We ran mBEEF on SnAg5 (space group C2/m) (remark: doubtful: it includes the strain energy of another functional's geometry) and found that its energy of formation is -0.02 eV/atom.
When Na2ZnPH (space group P21/m) is calculated with PBEsol, the energy of formation is -0.32 eV/atom.